1. Ge at the Mo/β-Si3N4 coincidence phase boundary, (110) plane of Mo against (0001) plane of β-Si3N4, one solute atom per 1.05 nm², matched at 15:2 surface cells, rotated by 19.5°, Si3N4 strained by 3.6% and 1.5%: r2SCAN (remark: this method missed its lab check; an idealized interface, with no sites tried inside the Si3N4; the fracture surfaces are metastable; the parted face has a broken bond, near which the guest sits; includes a transfer of charge that parted faces wouldn't have) Rice-Wang change in work of separation per solute atom, solute on the Si3N4 fracture surface (negative if embrittling) -0.37 eV, solute-induced change in the work of separation per unit area, with the solute left on the Si3N4 fracture surface -0.06 J m⁻²
2. Mo impurity at the coincidence interface of (111)-oriented Cu and (0001)-oriented Ru, one solute atom per 0.72 nm², matched at 13:12 surface cells, rotated by 16.1°, Ru strained by -2.7% and -2.7%: RPBE (remark: the same calculation in r2SCAN missed its lab check; an idealized interface, with no sites tried inside the Ru; the conductor would break within itself first) Rice-Wang change in work of separation per solute atom, solute on the Ru fracture surface (negative if embrittling) 0.58 eV
3. O substituting for N at the Σ13 (510)[001] symmetric tilt grain boundary in rock-salt TiN, one solute atom per 0.91 nm²: r2SCAN (remark: not checked against measurements) change in ideal work of separation per segregant atom, Rice-Wang thermodynamic model, segregant at its most favourable site on either fracture surface (negative if embrittling) -0.27 eV, areal change in separation energy caused by the solute, for the most favorable site on either fracture surface -0.05 J m⁻², free surface segregation energy E_seg (bulk TiN substitutional reference, solute in its lowest-energy site on either fracture surface, exothermic negative) -0.71 eV
4. V at the Σ19 (116)[1-10] symmetric tilt grain boundary in bcc Mo, one solute atom per 0.61 nm²: PBEsol (remark: only its sign in r2SCAN was checked against measurements) solute-induced change in the work of separation per solute atom in the Rice-Wang model, solute staying where cleavage leaves it (negative = embrittling) 0.54 eV
5. Ti→Rh substitution (Ti in place of Rh) at the Σ3 (111)[1-10] symmetric tilt GB in CsCl-structure RhAl, one solute atom per 0.61 nm²: r2SCAN (remark: not checked against measurements; the fracture surfaces are metastable) solute-induced change in the work of separation per solute atom in the Rice-Wang model, solute staying where cleavage leaves it (negative = embrittling) -0.51 eV, segregation-induced change in ideal work of fracture per unit area, solute staying at its as-cleaved site -0.13 J m⁻², surface segregation energy from a substitutional site in bulk RhAl, solute left at its as-cleaved site (negative if bound) -1.70 eV
6. nitrogen solute at the Σ7 CSL symmetric tilt boundary (321)[-111] in fcc copper, one solute atom per 0.96 nm²: r2SCAN (remark: only its sign was checked against measurements) change in ideal work of separation per segregant atom, Rice-Wang thermodynamic model, segregant at its most favourable site on either fracture surface (negative if embrittling) -0.50 eV, areal change in separation energy caused by the solute, for the most favorable site on either fracture surface -0.08 J m⁻²
7. Al-terminated θ-CuAl2(001)/TiN(001) coincidence interface with S on the Al site, one solute atom per 0.72 nm², matched at 1:4 surface cells, rotated by 0°, TiN strained by 0.3% and 0.3%: RPBE (remark: the same calculation in r2SCAN missed its lab check; an idealized interface, with no sites tried inside the TiN) Rice-Wang change in work of separation per solute atom, solute on the TiN fracture surface (negative if embrittling) -0.24 eV
8. chromium at the coincidence-lattice interface of copper (111) with the nitrogen-terminated (0001) face of WC-type TaN, one solute atom per 0.66 nm², matched at 4:3 surface cells, rotated by 30°, TaN strained by -0.6% and -0.6%: r2SCAN (remark: this method missed its lab check; an idealized interface, with no sites tried inside the TaN; the two sides sheared, so it depends on the coverage; the fracture surfaces are metastable) Rice-Wang change in work of separation per solute atom, solute on the TaN fracture surface (negative if embrittling) -0.91 eV, solute-induced change in the work of separation per unit area, with the solute left on the TaN fracture surface -0.22 J m⁻²
9. Cl segregated to the coincidence interface between Ru(0001) and N-terminated TaN(0001) in the WC structure, one solute atom per 1.01 nm², matched at 16:13 surface cells, rotated by 13.9°, TaN strained by 2.2% and 2.2%: PBEsol (remark: the same calculation in r2SCAN missed its lab check; an idealized interface, with no sites tried inside the TaN; the fracture surfaces are metastable) Rice-Wang change in work of separation per solute atom, solute on the Ru fracture surface (negative if embrittling) -3.91 eV
10. Sb at the coincidence interface of Cu(111) with N-terminated TiN(111), one solute atom per 0.66 nm², matched at 4:3 surface cells, rotated by 30°, TiN strained by -2.4% and -2.4%: RPBE (remark: the same calculation in r2SCAN missed its lab check; an idealized interface, with no sites tried inside the TiN) Rice-Wang change in work of separation per solute atom, solute on the TiN fracture surface (negative if embrittling) -1.55 eV
11. interfacial Pd in the Rh(111)/SiO2(0001) coincidence interface (crystalline SiO2, α-quartz structure, O-terminated), one solute atom per 0.81 nm², matched at 13:4 surface cells, rotated by 13.9°, SiO2 strained by -1.5% and -1.5%: PBEsol (remark: the same calculation in r2SCAN missed its lab check; an idealized interface, with no sites tried inside the SiO2; the fracture surfaces are metastable; the bare oxygen-rich face may have a lower form) Rice-Wang change in work of separation per solute atom, solute on the Rh fracture surface (negative if embrittling) -0.64 eV
12. Ti on the Si site at the (103)[010] symmetric tilt grain boundary in C11b WSi2, one solute atom per 1.00 nm²: PBEsol (remark: not checked against measurements) change in ideal work of separation per segregant atom, Rice-Wang thermodynamic model, segregant at its most favourable site on either fracture surface (negative if embrittling) 0.08 eV
13. interstitial carbon at the (221)[1-10] Σ9 symmetric tilt grain boundary of CsCl-type RuAl, one solute atom per 0.80 nm²: r2SCAN (remark: not checked against measurements; the fracture surfaces are metastable; the host has moments that may be an artifact) change in ideal work of separation per segregant atom, Rice-Wang thermodynamic model, segregant at its most favourable site on either fracture surface (negative if embrittling) -0.57 eV, areal change in separation energy caused by the solute, for the most favorable site on either fracture surface -0.11 J m⁻², solute segregation energy to the free surface of RuAl, interstitial bulk reference, most favourable site on either fracture surface (negative favours segregation) -1.54 eV
14. Cu substituting for Si at the coincidence interface of B20 CoSi(001) with O-terminated α-quartz SiO2(0001), one solute atom per 1.54 nm², matched at 8:7 surface cells, rotated by 0°, SiO2 strained by 2.9% and 1.8%: RPBE (remark: the same calculation in r2SCAN missed its lab check; an idealized interface, with no sites tried inside the SiO2; the partner has distorted; the host has moments that may be an artifact; the interface was relaxed in a higher electronic state; the conductor would break within itself first; the fracture surfaces are metastable; the bare oxygen-rich face may have a lower form) Rice-Wang change in work of separation per solute atom, solute on the CoSi fracture surface (negative if embrittling) -0.60 eV
15. C at the Rh/β-Si3N4 coincidence phase boundary, (111) plane of Rh against (0001) plane of β-Si3N4, one solute atom per 1.56 nm², matched at 25:3 surface cells, rotated by 30°, Si3N4 strained by 2% and 2%: RPBE (remark: the same calculation in r2SCAN missed its lab check; an idealized interface, with no sites tried inside the Si3N4; the fracture surfaces are metastable; includes a transfer of charge that parted faces wouldn't have) Rice-Wang change in work of separation per solute atom, solute on the Si3N4 fracture surface (negative if embrittling) 1.13 eV
16. gallium at the coincidence-lattice interface of molybdenum (110) with the titanium-terminated (111) face of TiN, one solute atom per 0.98 nm², matched at 14:13 surface cells, rotated by 0.8°, TiN strained by 0.2% and -2.7%: r2SCAN (remark: this method missed its lab check; an idealized interface, with no sites tried inside the TiN) Rice-Wang change in work of separation per solute atom, solute on the TiN fracture surface (negative if embrittling) 0.10 eV, solute-induced change in the work of separation per unit area, with the solute left on the TiN fracture surface 0.02 J m⁻²
17. Ru at the coincidence interface of Rh(111) with Ti(0001), one solute atom per 1.00 nm², matched at 16:13 surface cells, rotated by 13.9°, Ti strained by 1.6% and 1.6%: RPBE (remark: the same calculation in r2SCAN missed its lab check; an idealized interface, with no sites tried inside the Ti; a lower structure may exist; the conductor would break within itself first) Rice-Wang change in work of separation per solute atom, solute on the Ti fracture surface (negative if embrittling) -0.52 eV
18. Ru solute at the Σ3 (111)[1-10] STGB in fcc Ir, one solute atom per 0.77 nm²: r2SCAN (remark: only its sign was checked against measurements) solute-induced change in the work of separation per solute atom in the Rice-Wang model, solute staying where cleavage leaves it (negative = embrittling) 0.32 eV, segregation-induced change in ideal work of fracture per unit area, solute staying at its as-cleaved site 0.07 J m⁻²
19. Sn at the Ir/β-Si3N4 coincidence phase boundary, (111) plane of Ir against (0001) plane of β-Si3N4, one solute atom per 1.60 nm², matched at 25:3 surface cells, rotated by 30°, Si3N4 strained by 3.2% and 3.2%: PBEsol (remark: the same calculation in r2SCAN missed its lab check; an idealized interface, with no sites tried inside the Si3N4; the fracture surfaces are metastable) Rice-Wang change in work of separation per solute atom, solute on the Ir fracture surface (negative if embrittling) -0.57 eV
20. substitutional P at a Si site of the coincidence interface joining Si-terminated CoSi2(111) to N-terminated wurtzite AlN(000-1), one solute atom per 1.10 nm², matched at 9:13 surface cells, rotated by 13.9°, AlN strained by 0.7% and 0.7%: PBEsol (remark: the same calculation in r2SCAN missed its lab check; an idealized interface, with no sites tried inside the AlN; the conductor would break within itself first) Rice-Wang change in work of separation per solute atom, solute on the CoSi2 fracture surface (negative if embrittling) -0.76 eV
21. interstitial N at the coincidence interface of tetragonal MoSi2(110) with N-terminated wurtzite AlN(000-1), one solute atom per 0.71 nm², matched at 4:9 surface cells, rotated by 0.1°, AlN strained by -2.8% and -3.1%: r2SCAN (remark: this method missed its lab check; an idealized interface, with no sites tried inside the AlN; on the faces it's nearly two separate defects; may depend strongly on the coverage; the conductor would break within itself first; the fracture surfaces are metastable) Rice-Wang change in work of separation per solute atom, solute on the MoSi2 fracture surface (negative if embrittling) -1.05 eV, solute-induced change in the work of separation per unit area, with the solute left on the MoSi2 fracture surface -0.24 J m⁻²
22. Ta replacing Ti at the (131) twin boundary in C54-phase TiSi2, one solute atom per 0.73 nm², with a the shortest axis and c the longest: r2SCAN (remark: not checked against measurements) change in ideal work of separation per segregant atom, Rice-Wang thermodynamic model, segregant at its most favourable site on either fracture surface (negative if embrittling) -0.04 eV, areal change in separation energy caused by the solute, for the most favorable site on either fracture surface -0.01 J m⁻², free surface segregation energy E_seg (bulk TiSi2 substitutional reference, solute in its lowest-energy site on either fracture surface, exothermic negative) 0.04 eV
23. Ta→Ir substitution (Ta in place of Ir) at the Σ3 (112)[1-10] symmetric tilt GB in CsCl-structure IrAl, one solute atom per 0.88 nm²: PBEsol (remark: not checked against measurements) change in ideal work of separation per segregant atom, Rice-Wang thermodynamic model, segregant at its most favourable site on either fracture surface (negative if embrittling) -0.50 eV
24. Zn at the coincidence interface of Rh(111) with N-terminated WC-type TaN(0001), one solute atom per 1.00 nm², matched at 16:13 surface cells, rotated by 13.9°, TaN strained by 1.5% and 1.5%: r2SCAN (remark: this method missed its lab check; an idealized interface, with no sites tried inside the TaN; the host has moments that may be an artifact; the fracture surfaces are metastable) Rice-Wang change in work of separation per solute atom, solute on the TaN fracture surface (negative if embrittling) 0.88 eV, solute-induced change in the work of separation per unit area, with the solute left on the TaN fracture surface 0.14 J m⁻²
25. copper substituted for ruthenium at the coincidence interface of RuAl(110) and oxygen-terminated alpha-quartz SiO2(0001), one solute atom per 1.26 nm², matched at 10:6 surface cells, rotated by 0°, SiO2 strained by 1.1% and -1%: RPBE (remark: the same calculation in r2SCAN missed its lab check; an idealized interface, with no sites tried inside the SiO2; the partner has distorted; the host has moments that may be an artifact; the interface was relaxed in a higher electronic state; the conductor would break within itself first; the fracture surfaces are metastable; the bare oxygen-rich face may have a lower form) Rice-Wang change in work of separation per solute atom, solute on the RuAl fracture surface (negative if embrittling) 0.88 eV
26. interfacial In in the Rh(111)/Al2O3(0001) coincidence interface (alpha polymorph of Al2O3, Al-terminated), one solute atom per 0.75 nm², matched at 3:1 surface cells, rotated by 30°, Al2O3 strained by -2.2% and -2.2%: PBEsol (remark: the same calculation in r2SCAN missed its lab check; an idealized interface, with no sites tried inside the Al2O3; the cell's two interfaces act on each other across the thin layer; a lower structure may exist; a lower, rearranged form isn't counted) Rice-Wang change in work of separation per solute atom, solute on the Rh fracture surface (negative if embrittling) -1.21 eV
27. Ru substituting for Si at the Σ11 (113)[1-10] symmetric tilt grain boundary in fluorite NiSi2, one solute atom per 0.72 nm²: PBEsol (remark: not checked against measurements; the cut leaves faces that lie above the crystal's plain ones) change in ideal work of separation per segregant atom, Rice-Wang thermodynamic model, segregant at its most favourable site on either fracture surface (negative if embrittling) 0.79 eV
28. Sb substituting for Si at the coincidence interface of tetragonal MoSi2(110) with Ta-terminated WC-type TaN(0001), one solute atom per 0.71 nm², matched at 4:9 surface cells, rotated by 0.1°, TaN strained by 2.8% and 2.5%: PBEsol (remark: the same calculation in r2SCAN missed its lab check; an idealized interface, with no sites tried inside the TaN; the conductor would break within itself first) Rice-Wang change in work of separation per solute atom, solute on the MoSi2 fracture surface (negative if embrittling) -2.01 eV
29. P_Si substitution at the coincidence-site-lattice interface between tetragonal MoSi2(110) and a graphene bilayer, one solute atom per 0.71 nm², matched at 4:13 surface cells, rotated by 13.9°, graphene strained by 2.1% and 1.8%: RPBE+D4 (remark: the same calculation in r2SCAN missed its lab check; an idealized interface, with no sites tried inside the graphene) Rice-Wang change in work of separation per solute atom, solute on the MoSi2 fracture surface (negative if embrittling) 0.01 eV
30. Cu substituting for Al at the coincidence interface of NiAl(110) with Ta-terminated WC-type TaN(0001), one solute atom per 1.51 nm², matched at 13:20 surface cells, rotated by 16.1°, TaN strained by 1.5% and -0.6%: r2SCAN (remark: this method missed its lab check; an idealized interface, with no sites tried inside the TaN; the host has moments that may be an artifact; the conductor would break within itself first) Rice-Wang change in work of separation per solute atom, solute on the NiAl fracture surface (negative if embrittling) 0.66 eV, solute-induced change in the work of separation per unit area, with the solute left on the NiAl fracture surface 0.07 J m⁻²
31. Mg_Co at the Si-terminated CoSi2(111)/Ru(0001) coincidence interface, one solute atom per 0.86 nm², matched at 7:13 surface cells, rotated by 5.2°, Ru strained by 2% and 2%: r2SCAN (remark: this method missed its lab check; an idealized interface, with no sites tried inside the Ru; the conductor would break within itself first) Rice-Wang change in work of separation per solute atom, solute on the CoSi2 fracture surface (negative if embrittling) -0.36 eV, solute-induced change in the work of separation per unit area, with the solute left on the CoSi2 fracture surface -0.07 J m⁻²
32. Mn incorporated on an interfacial Ni lattice site in a commensurate NiAl(110)/Ru(0001) heterostructure, one solute atom per 0.93 nm², matched at 8:15 surface cells, rotated by 30°, Ru strained by -0.2% and -2.2%: r2SCAN (remark: this method missed its lab check; an idealized interface, with no sites tried inside the Ru; the conductor would break within itself first) Rice-Wang change in work of separation per solute atom, solute on the NiAl fracture surface (negative if embrittling) 0.23 eV, solute-induced change in the work of separation per unit area, with the solute left on the NiAl fracture surface 0.04 J m⁻²